{"compound": "orthorhombic Au4PbSiP2Sb2", "space_group": "Amm2", "method": "r2SCAN", "remark": "doubtful: it includes the strain energy of another functional's geometry", "mixing energy relative to Au2PbPSb and Au2SiPSb in the Amm2 structure [meV/atom]": 41.97}